First-principles data

crystal & symmetry & theory & remark & ΔE$_{f}$ [eV/atom] \\
\hline
Cd$_{2}$MgZnSe$_{4}$ & P222$_{1}$, No. 17 & PBE+D3(BJ) & doubtful: it includes the strain energy of another functional's geometry & -0.7 \\